Computed values

orthorhombic lithium indium nickel fluoride Li2InNiF8 [Cmmm, orthorhombic], pressurized to 6 GPa / HSE12 / magnetic moment: 0.08 μB per atom
monoclinic calcium molybdenum oxide Ca2MoO5 [C2, monoclinic] / DFT-r2SCAN / formation energy from the elements: -2.84 eV atom⁻¹
tetragonal silver aluminum sulfide AgAl2S4 [P-42m, tetragonal], (001) in-plane biaxial strain of +1.5% / DFT-r2SCAN / N(E) within ~0.2 eV of EF: 0.671 states/eV per atom / strain energy Es: 2.859 meV per atom / mean biaxial stress (tension positive): 1.253 GPa
Cu4In2Sn [R-3m], on the lattice of Au4In2Sn / DFT-PBEsol (remark: doubtful) / N(E) within ~0.2 eV of EF: 0.374 states/eV per atom
rhombohedral ZnAlSbS [R3m, rhombohedral], in the unit cell of CdAlSbS / HSEsol / calculated minimum direct band gap: 0.450 eV
monoclinic Sr2YBiO2Te3 [Cm, monoclinic], (001) in-plane biaxial strain of -2.4% / DFT-HSE06 / maximum first-shell Y–neighbour separation r_max: 2.028 angstrom / (001) out-of-plane strain: 1.308 %
C14H8O2 [P21/c] / GW (G0W0@PBEsol) / calculated band gap Eg: 4.56 eV
cubic titanium phosphide TiP [Fm-3m, cubic], in the unit cell of ScP / DFT-r2SCAN / bulk modulus K: 58 GPa
trigonal lead manganese magnesium fluoride PbMnMgF6 [P312, trigonal] / PET-OMat-S (machine-learned potential) / C44: 34.31 GPa / ν_VRH: 0.321 / isotropic aggregate VP: 4.511 km s⁻¹ / vt (polycrystal): 2.316 km s⁻¹ / ΘD (elastic): 310.8 K
tetragonal strontium calcium hafnium oxide SrCaHf2O6 [P4/mmm, tetragonal], in the unit cell of SrPbHf2O6 / DFT-r2SCAN / electron effective mass: 0.50 mₑ
hexagonal intermetallic Ti2Sn [P6_3/mmc, hexagonal], +2.4% biaxial strain parallel to (10-10), zero out-of-plane strain / DFT-r2SCAN / N(E) within ~0.2 eV of EF: 0.544 states/eV per atom / strain energy Es: 17.71 meV per atom / mean biaxial stress (tension positive): 6.092 GPa
monoclinic In4AlP3SbAs [Cc, monoclinic], P1 configuration, 100% heteroatomic pairs / DFT-r2SCAN / formation energy from the elements: -0.36 eV atom⁻¹
tetragonal intermetallic Ti4FeNi3 [P4/mmm, tetragonal] / SevenNet-0 (machine-learned potential) / bulk modulus K: 182 GPa
orthorhombic intermetallic Mn2Fe3Zn3 [Pmmm, orthorhombic] / MACE-MPA-0 (machine-learned potential) (remark: without LO-TO splitting) / highest phonon wavenumber at q = 0 (without LO–TO splitting): 242 1/cm
monoclinic zirconium platinum selenide ZrPt2Se6 [C2/m, monoclinic] / DFT-HSE06 / calculated minimum direct band gap: 1.208 eV
monoclinic PbGe3O8 [C2/m, monoclinic] / WC (remark: doubtful: it includes the strain energy of another functional's geometry) / formation energy from the elements: -1.46 eV atom⁻¹